First-principles data

* K4Cu3Cl10 [I4/mmm]: DFT-r2SCAN magnetic moment 0.1 μB per atom